DFT results

| Crystal | System | Functional | Result |
|---|---|---|---|
| gaseous Mg(OH)(dmap) | name: (1-dimethylamino-2-propoxo)(hydroxo)magnesium | ωB97M-V without VV10//ωB97X-D3(BJ) | dipole moment μ 3.55 D |
| gaseous Hf(OMe)4(py) | name: tetramethoxo(pyridine)hafnium | ωB97M-V without VV10//ωB97X-D3(BJ) | dipole moment μ 4.12 D |
| gaseous Ge(hmds)2 | name: bis(bis(trimethylsilyl)amido)germanium | ωB97M-V without VV10//ωB97X-D3(BJ) | dipole moment μ 0.18 D |
| gaseous YCl2(OtBu) | name: (tert-butoxo)dichloroyttrium | ωB97M-V without VV10//ωB97X-D3(BJ) | dipole moment μ 3.46 D |
| gaseous GaCp3 | name: tris(cyclopentadienyl)gallium | ωB97M-V without VV10//ωB97X-D3(BJ) | dipole moment μ 0.01 D |
| gaseous SiCl(CH3)2(SCH3) | - | ωB97X-D3(BJ) | μ 1.81 D |
| gaseous Hf(OMe)4(NMe3) | name: tetramethoxo(trimethylamine)hafnium | ωB97M-V without VV10//ωB97X-D3(BJ) | dipole moment μ 1.31 D |
| gaseous Hf(Si(OH)3)(CH3)Cp2 | - | ωB97X-D3(BJ) | μ 1.54 D |